AM05 run on Ag1 B4 Ni7 [Amm2, no. 38], far pair (remark: doubtful: it includes the strain energy of another functional's geometry) finished: binding energy Eb of the defect pair (negative for attraction) = -0.211 eV